G₀W₀@r2SCAN gives GeSiS3 (space group P1) a bandgap calculated with G0W0 of 2.96 eV.
G₀W₀@r2SCAN predicts that Hg2Cd3O4(OH)Cl (space group C2/m) has a bandgap calculated with G0W0 of 2.66 eV.
G₀W₀@r2SCAN predicts that SnP2O7 (space group P-1) has a bandgap calculated with G0W0 of 7.95 eV.
G₀W₀@r2SCAN predicts that hexagonal La2O2S (space group P-3m1) has a bandgap calculated with G0W0 of 4.68 eV.